First-principles data

We ran r2SCAN on HSE06 geometries on W on Hf's site next to Y on Hf's site in monoclinic HfO2 (space group P21/c) (charge 0, spin 1/2, about C1 symmetry, nucleus: Hf with 7 O at 2.04 to 2.23 Å, 3.4 Å from the atom with the most spin) and found that its Voronoi atomic spin population ρ is 0.007 electrons.
We ran DD-PBE0 on HSE06 geometries on Cd_Si in β-Si3N4 (charge -1, spin 1/2, about Cs symmetry, nucleus: Si with 4 N at 1.73 to 1.74 Å, 3.3 Å from the atom with the most spin, mean of 2 alike) (remark: the isotropic part lacks core polarization) and found that its ²⁹Si isotropic hyperfine coupling constant is 2.56 MHz and its anisotropic HF interaction constant b for ²⁹Si (defined by A∥ = a + 2b) is -0.47 MHz.
When the aqueous cleavage of the Si-H bond of Si-H at a corner of a ten-atom cage cut from silicon and capped with H, as on a (111) face (a cluster model of silicon) by acid hydrolysis with H3O⁺ (3 further explicit waters, etchant at 1 mol/L, direct path with no adduct) is calculated with PBE0-D3(BJ)/SMD//B3LYP-D4 (remark: this method missed its lab check; the change with temperature is unreliable; probably too high, as the hydronium must stay beside the bond), the log10 of the Eyring rate constant per bond (s⁻¹) at 80 °C and 1 M etchant is -14.6 and the log10 of the Eyring rate constant per bond (s⁻¹) at 160 °C and 1 M etchant is -11.3.
We ran r2SCAN molecular dynamics on one impact of a neutral 25 eV Ar atom on Mo(110)-(2×1)-O, 0.5 ML O in threefold hollow sites (incident along the normal, on a line that passes 0.97 Å from Mo 0.1 Å below the top and 1.70 Å from Mo at the top, slab at 0 K, depths below the host's highest atom, negative above it) (remark: one trajectory, not a mean) and found that its projectile KE after 38 fs is 3.54 eV, its projectile KE after 53.2 fs is 5.69 eV, its projectile KE after 65.1 fs is 6.87 eV, its projectile KE after 76.2 fs is 7.35 eV, its projectile KE after 97.8 fs is 7.48 eV and its projectile KE after 108.6 fs is 7.47 eV.
When EtSH adsorbed on Si(111), with one F on each top Si atom (coverage 0.87 per nm², intact) is calculated with RPBE-D3//r2SCAN+rVV10 (remark: not checked against measurements; an idealized termination), the E_ads (negative for stable adsorption) is -0.21 eV.
We ran hybrid DFT (HSE06) on a near-interface H_i at the GaAs(110)/HfO2 interface (6.2 Å into the GaAs from interface 2, the lower (110) face of GaAs against HfO2, bonded to 1 As + 1 Ga at charge +1, bonded to 1 Ga at charge -1, Fermi level at the VBM of GaAs, against H2 molecules) (remark: one site in one model; not checked against measurements) and found that its E_form(q = 0) is 2.05 eV and its E_form(q = -1) is 2.39 eV.
When the H2O2-induced oxidation in water of the Ge–Si linkage in a GeH2(SiH3)–SiH3 cluster representing SiGe (4 further explicit waters, etchant at 1 mol/L, multistep oxidation) is calculated with r2SCAN-D4/SMD//B3LYP-D4 (remark: this method missed its lab check; ωB97M-V's barriers for Ge and SiGe are far above those from measured etch rates), the Gibbs energy of activation at 25 °C taken as the largest increase from the reactants or any preceding minimum is 88.6 kJ/mol and the log10 of the Eyring rate constant per bond (s⁻¹) at 25 °C and 1 M etchant is -2.7.
We ran hybrid DFT (HSE06) on a nearest-neighbor Te_As–V_Ga pair in zinc-blende GaAs (charge 0, spin 1, about C3v symmetry, nucleus: As with 3 Ga at 2.44 to 2.46 Å, with the most spin, mean of 3 alike) (remark: the ground state is unsure; probably depends on the cell's size; rough, as it's sensitive to the k-mesh) and found that its ⁷⁵As nuclear quadrupole coupling constant is 54.7 MHz and its quadrupole asymmetry parameter is 0.24.
We ran HSE06 (partly with r2SCAN force constants) + T-matrix and Boltzmann transport on Ni on Al's site in wurtzite AlN (space group P63mc) (charge -2, 1 unpaired electron, no free-carrier scattering, averaged over directions) (remark: the same calculation in r2SCAN missed its lab check on dopants that give free carriers; the defect's scattering is probably a little low; leaves out scattering by the defect's spin or reorientation; rough, as an atom is too loosely held to be harmonic) and found that its critical defect concentration for a 10% drop in κL at 300 K is 4.8e+18 cm⁻³ and its critical defect concentration for a 50% drop in κL at 300 K is 5.8e+19 cm⁻³.
When the gas-phase dissociation Zr(SiH3)(NMe2)3 → Zr(NMe2)3 + SiH3 is calculated with ωB97M-V//ωB97X-D3(BJ) (remark: not checked against measurements), the 0 K bond dissociation energy is 2.93 eV.
We ran rev-vdW-DF2 on an ordered monolayer of the phosphonic acid C18H39O3P (R-PO(OH)2 → RPO3* + H2, R = octadecyl) on clean Ta(110) (3.72 molecules per nm², 2 per cell) and found that its number of gauche defects in the tails is 0 per cell, its number of adsorbate–surface bonds averaged over the molecules is 5 per molecule and its mean bond length between adsorbate O and surface Ta is 2.25 Å.
We ran transition-state theory on HSE06-D3(BJ)//r2SCAN+rVV10 with a ωB97M-V cluster correction on the etch step (*Ge)2(*GeH)Ge(OH) + HF(g) + HF(g) → (*Ge)2GeF(OH) + *GeH2 + HF(g) (HF breaking the Ge-Ge dimer bond, with a second HF as the proton's relay) on Ge(100)-(2×1), with one OH and one H on each dimer, and every OH on the same side of the row (at the Ge that starts bonded to O at 1.80, Ge at 2.44, Ge at 2.45 and Ge at 2.51 Å, whose 2.51 Å bond breaks, 1.28 nm² cell) (remark: r2SCAN+rVV10 missed its lab check on barriers; the relay never takes the proton) and found that its log base 10 of the per-second reaction rate constant of the adsorbed species at 25 °C is -16.5, its log base 10 of the per-second reaction rate constant of the adsorbed species at 250 °C is -3.4 and its log base 10 of the per-second reaction rate constant of the adsorbed species at 600 °C is 3.6.
When the ligand transfer F* + Al(CH3)3 → CH3* + AlF(CH3)2, which hands CH3 to a top Sc atom (originally bonded to 6 F) on ScF3(100) at its sixfold site (1.62 nm² cell) is calculated with transition-state theory on rev-vdW-DF2//r2SCAN+rVV10 (remark: r2SCAN+rVV10 missed its lab check on barriers; a higher saddle may lie on the way; a lower path may exist; the products lie above the transition state), the log10 r (r in s⁻¹ per free site) from the gas phase at 1 Torr, 350 °C is 3.9, the log10 of the kinetic constant in s⁻¹ for the adsorbed molecule passing over the barrier at 150 °C is 5.4, the log10 of the kinetic constant in s⁻¹ for the adsorbed molecule passing over the barrier at 250 °C is 6.6 and the log10 of the kinetic constant in s⁻¹ for the adsorbed molecule passing over the barrier at 350 °C is 7.4.
When a bilayer of GaSe-type GaInS2 (S-Ga-In-S from the bottom) on SnSe2 in AbC AbbA stacking (sites lettered from the bottom, anions in capitals, strained to a common lattice) is calculated with r2SCAN+rVV10 (remark: not checked against measurements), the VBM vs. upper vacuum level (at 0.24 of Γ→M) is -6.519 eV, the fraction of the VBM state localized on layer 1 from the bottom is 100 %, the fraction of the VBM state localized on layer 2 from the bottom is 0.00 %, the CBM at M vs. vacuum (top surface) is -5.475 eV, the CBM weight on layer 1 from the bottom is 96 % and the CBM weight on layer 2 from the bottom is 4 %.
When a nearest-neighbor N_P–V_In pair in zinc-blende InP (charge -3, C3v symmetry, local vibrational mode: the highest of 2, 2-fold degenerate) is calculated with PBEsol at r2SCAN's lattice, the harmonic frequency calculated in the 64-atom host supercell with one k-point is 565 cm-1.
When Sb replacing Si at the NiSi2(111)/TiN(111) coincidence interface (Si-terminated NiSi2, N-terminated TiN) (substituting for Si 1.2 Å from the interface plane, one solute atom per 0.88 nm², matched at 7:12 surface cells, rotated by 10.9°, TiN strained by -2.8% and -2.8%) is calculated with DFT (r2SCAN) (remark: not checked against measurements; an idealized interface, with no sites tried inside the TiN), the ΔE_seg from a substitutional site in bulk NiSi2 (negative = attractive) is -1.36 eV.
We ran LAK on r2SCAN geometries on an O atom (bonded to 3 Ga; 2.64 Å from the defect) (the higher in coupling of 2 such) at an O vacancy holding one H (charge +1; as H on metal; the missing O was bonded to 2 Ga and 1 Zn; nearest metals Zn at 1.7 Å, Ga at 1.8 Å, Ga at 3.1 Å, Ga at 3.3 Å and Ga at 3.3 Å) in a-GaZnO (Ga:Zn = 2:1) (remark: such values missed their lab check; a learned potential made the glass) and found that its ¹⁷O quadrupole coupling constant (C_Q) is 5.02 MHz.
We ran DFT (r2SCAN) on a Ga atom (with a share of the trapped electrons; neighbours O at 1.87, 1.87 and 1.94 Å; nearest metal Ga at 2.39 Å; 1.63 Å from the defect) at an O vacancy with one H 2.2 Å away (charge -1; as H on metal; the missing O was bonded to 2 Ga and 1 Zn; the metals nearest to the vacant site are Ga at 1.6 Å, Ga at 1.7 Å, Zn at 2.4 Å, Ga at 3.0 Å and Ga at 3.1 Å) in amorphous Ga-Zn oxide (Ga:Zn = 5:1) (remark: a learned potential made the glass; metals trap two of the electrons) and found that its sphere-projected s population difference for the same atom (defective minus defect-free) is 0.11.
When a nearest-neighbor Al_Hf–Ga_Hf pair in hafnium zirconium oxide HfZrO4 (space group Pc) (polar orthorhombic phase, Hf and Zr in alternate (001) planes, charge -1, spin 1/2, about C1 symmetry, nucleus: Zr with 7 O at 2.02 to 2.31 Å, 2.22 Å from the atom with the most spin) is calculated with DD-PBE0 on HSE06 geometries (remark: this charge is never the stable one), the Voronoi atomic spin population ρ is -0.007 electrons.
We ran PBEsol on r2SCAN geometries on the W primary knock-on atom (PKA) in tungsten selenide WSe2 (2H polytype, bonded to 6 Se, 150-atom cell at 0 K, at r2SCAN+rVV10's lattice, kicked along [0.69 0.31 -1 -0.51], 31° from pointing at a bonded neighbour, on a line that passes 1.3 Å from the Se atom 2.2 Å ahead, one trajectory after a recoil of 27.1 eV) (remark: not checked against measurements) and found that its total formation energy of the relaxed residual defects is 9.04 eV.
When the reaction Si-O + H2 → Si-H + H-O of one molecule with one Si-O bond in SiO2 (amorphous, low density) (at one 1.61 Å bond picked as typical, with the attacked Si bonded to 4 O, and the leaving O to 2 Si at an angle of 146° to the bond) is calculated with r2SCAN+rVV10 (remark: this method missed its lab check on reaction energies; the glass is a bond-switching model; the attacked bond doesn't fully break), the ΔG of reaction at 25 °C, 1 bar per gas is 2.25 eV, the ΔG of reaction at 400 °C, 1 bar per gas is 2.71 eV and the ΔG of reaction at 900 °C, 1 bar per gas is 3.33 eV.
When an O atom (neighbours In at 2.03 Å (which has 5 O), In at 2.13 Å (5 O), In at 2.20 Å (6 O); 2.76 Å from the defect) at an O vacancy (charge +2; the missing O was bonded to 1 In and 1 Ga; nearest metals In at 2.3 Å, Zn at 2.9 Å, Ga at 3.1 Å, In at 3.2 Å and In at 3.3 Å) in InGaZnO4 (amorphous, quench rate = 3 K/ps) (1 eV broadening, energy scale calibrated to ZnO's measured peak) is calculated with r2SCAN with half a core hole (remark: such values missed their lab check; a learned potential made the glass; includes a lasting rearrangement of the glass), the oxygen K-edge photoabsorption onset (defined by σ reaching 0.25 Mb) is 530.11 eV, the center of gravity of the O K-edge absorption from 528 to 548 eV is 538.09 eV, the O K-edge XAS peak position (1st of 4 peaks) is 533.6 eV, the energy of the 2nd of 4 peaks in the O K-edge XANES is 536.1 eV, the hν at O K-edge XAS peak 3 of 4 is 539.2 eV and the location of the 4th of 4 maxima in the O K-edge absorption cross-section is 545.5 eV.
We ran RPBE on r2SCAN geometries on indium interstitial in amorphous Cu50Zr50 (relaxed from the largest voids, mean over sites) (remark: not checked against measurements; a learned potential made the glass; some hops don't start from their lowest state; some hops end in hardly any well) and found that its solution energy at the transition state of the lowest-barrier hop (bulk In reference) is 1.03 eV.
We ran DD-r2SCAN on a nearest-neighbor As_Si–V_Si pair in 4H-SiC (space group P63mc) (on the hexagonal site of Si and the quasi-cubic site of Si, net spin 3 μB at charge 0 and 2 μB at charge -1, in a metastable form at charge -1) (remark: the same atoms are lower as another defect; the spin is unsure) and found that its ε(−1/0) − Ev is 2.08 eV and its Ec − ε(−1/0) is 1.42 eV.
When a nearest-neighbor Cl_O–Mg_Ga pair in beta-Ga2O3 (space group C2/m) (charge 0, on the Ga site with 6 O at 1.94 to 2.07 Å and the O site with 3 Ga at 1.84 to 1.94 Å, atom: Cl with 2 Ga at 2.24 to 2.38 Å, 1 Mg at 2.40 Å and 3 O at 2.84 to 2.87 Å, part of the defect) is calculated with PBEsol ΔSCF on r2SCAN geometries (remark: such values missed their lab check, which had only other elements), the Cl 2p core-level shift with respect to Cl_O in the +1 charge state is -0.43 eV.
We ran ωB97M-V without VV10//ωB97X-D3(BJ) on gaseous Mo(vtms)(CO)4 (name: tetracarbonyl(vinyltrimethylsilane)molybdenum) (remark: not checked against measurements; a structure keeps a stray imaginary mode) and found that its rotationally averaged electronic polarisability in the static limit is 28.7 Å^3.
We ran DFT (r2SCAN) on an In atom (bonded to 6 O; 2.66 Å from the defect) at interstitial H (charge -1; as a hydroxyl; nearest metals Ga at 2.4 Å, In at 2.4 Å, In at 2.5 Å, In at 2.7 Å and In at 3.5 Å) in a-InGaO (In:Ga = 3:1) (remark: not checked against measurements; a learned potential made the glass; metals trap two of the electrons, and in HSE06 such forms are almost never as stable as charge +1; includes a lasting rearrangement of the glass; without the cell's charged background, about 0.2 eV higher per unit of positive charge; with the core hole its sign may differ) and found that its In 1s binding energy shift in the initial-state approximation, relative to the In mean in the pristine film is 0.45 eV and its ΔEB(In 1s, initial state) with respect to the same site in the defect-free cell is 0.20 eV.
We ran hybrid DFT (HSE06) on C on O's site with added H near the interface of amorphous HfO2 on amorphous InGa3Zn2O8 (6.8 Å into the amorphous InGa3Zn2O8 from interface 2) (remark: one site in one model; the defect moves or rebonds away from this site; an unsure charge correction; includes a wider rearrangement of the stack; not checked against measurements) and found that its energy to release H to an interstitial site 4.9 Å into amorphous InGa3Zn2O8, Fermi level at the CBM of amorphous InGa3Zn2O8 is -0.10 eV.
We ran LC-ωPBE-D3(BJ)/SMD//B3LYP-D4 on F⁻-induced Si–C bond rupture in SiF3-C(SiH3)3 (a molecular model of SiC or SiCO) in aqueous media (3 further explicit waters, etchant at 1 mol/L, associative path) (remark: this method missed its lab check; the change with temperature is unreliable; rough, as its top isn't a saddle) and found that its log10 of the Eyring rate constant per bond (s⁻¹) at 80 °C and 1 M etchant is -3.0.
We ran r2SCAN+rVV10 on Ga:ZrO2 in the antipolar Pbca phase, 6.25 cation% Ga, with compensating V_O on 1.56% of O sites (clamped to the polar phase's (111) plane at -1% biaxial strain, in its own lowest orientation, one quasi-random Zr30Ga2O63 cell) and found that its Q_Bader(Ga), mean is 2.01 e, its Q_Bader(Zr), mean is 2.68 e and its Q_Bader(O), mean is -1.34 e.
When a Zn atom (bonded to 4 O at 1.91 to 2.06 Å) in amorphous In-Ga-Zn oxide (In:Ga:Zn = 1:3:6) (defect-free, quenched sample 8) is calculated with r2SCAN with semicore states (remark: such values missed their lab check; a learned potential made the glass), the zinc-67 quadrupolar coupling C_Q is -23.1 MHz.
We ran hybrid DFT (HSE06) on a nearest-neighbor C_O–Sc_Zr pair in m-ZrO2 (charge +1, spin 1, on the O site with 3 Zr at a mean 2.09 Å, about C1 symmetry, nucleus: O with 1 Sc at 2.19 Å and 3 Zr at 2.19 to 2.24 Å, 2.68 Å from the atom with the most spin) and found that its ¹⁷O isotropic hyperfine coupling constant is -8.09 MHz, its ¹⁷O dipolar hyperfine coupling T (A∥ = a_iso + 2T) is -2.44 MHz, its ¹⁷O CQ is -0.67 MHz, its quadrupole asymmetry parameter is 0.89, its Voronoi atomic spin population ρ is 0.040 electrons and its local s-channel spin population (PAW-sphere projection) is 0.002 electrons.